dissociation of adsorbed CH$_{3}$CH$_{2}$OH to adsorbed CH$_{2}$CH$_{2}$OH and H on Rh(111) with 1.9 preadsorbed acetylacetonate ligands per nm², 1.57 nm² cell, acac: acetylacetonate
functional: r2SCAN+rVV10//rev-vdW-DF2
remark: the same calculation in rev-vdW-DF2 missed its lab check on clean surfaces' barriers; the slab's lower magnetic state isn't used; the clean surface's cell may differ in width
change in apparent activation energy relative to the clean surface, both measured from the gas phase: -0.08 eV

reaction N2H4* → 2 NH2* on Mo(110) precovered with 1.1 PhMe per nm², surface cell area 1.75 nm²
functional: r2SCAN+rVV10//rev-vdW-DF2
remark: the same calculation in rev-vdW-DF2 missed its lab check on clean surfaces' barriers; the clean surface's cell may differ in width
change in apparent activation energy relative to the clean surface, both measured from the gas phase: 0.22 eV

reaction Ru(CH3)Cp(CO)2* → RuCp(CO)2* + CH3* on Ru(0001) precovered with 10.1 O per nm², surface cell area 1.59 nm²
functional: rev-vdW-DF2
remark: this method missed its lab check on clean surfaces' barriers; it binds differently on the clean surface
change in apparent activation energy relative to the clean surface, both measured from the gas phase: 2.33 eV